Computed values

formula & symmetry & case & functional & remark & Al–Al distance for the most elongated neighbor pair under 14% compressive strain [Å] & Al–Al distance for the most elongated neighbor pair under 16% compressive strain [Å] & Al–Al distance for the most elongated neighbor pair under 18% compressive strain [Å] & Al–Al distance for the most elongated neighbor pair under 20% compressive strain [Å] & Al–Al distance for the most elongated neighbor pair under 22% compressive strain [Å] & Al–Al distance for the most elongated neighbor pair under 24% compressive strain [Å] \\
\hline
Al & Fm-3m & [110] compression with full transverse and shear relaxation & r2SCAN & past the first instability in r2SCAN & 2.926 & 2.944 & 2.957 & 2.974 & 3.010 & 3.066 \\